Simulation summary

## Hf2S in P63/mmc, +0.75% biaxial strain in the (0001) plane
HSE results
DOS near EF (about ±0.2 eV): 0.310 states/eV per atom
strain energy Es: 1.718 meV per atom
average in-plane stress (σxx + σyy)/2 (tensile > 0): 1.905 GPa

## HgZn3S4 in Cm
WC results
computed bandgap: 1.42 eV